Computed values

Q: What does a mean-field microkinetic model on rev-vdW-DF2 (worse than guessing on published processes) give for thermal ALD of Mo on Mo(110) using CpMo(CO)3H followed by H2O (doses: 10 Pa for 2 s then 100 Pa for 10 s, with 5 s purges) (remark: this model missed its lab check; the model has no sink for the precursor's carbon, so any that stays limits growth; saturation is unsure, as dense layers rebuild the surface; no growth of Mo, with solid C favoured; that may be false, as this functional puts deposition too far uphill; not yet steady)?
A: The net per-cycle Mo growth at 200 °C is 0.00 atoms/nm².